Simulation summary

gas-phase reaction [RhCl(CO)2]2 → 2 RhCl(CO)2 | ωB97M-V//PBE0-D3(BJ) (remark: not checked against measurements) | 298 K dissociation enthalpy 255.8 kJ/mol | Gibbs free energy change of the reaction at 298 K and 1 bar 195 kJ/mol | Gibbs free energy change of the reaction at 500 K and 1 bar 153 kJ/mol | Gibbs free energy change of the reaction at 700 K and 1 bar 110 kJ/mol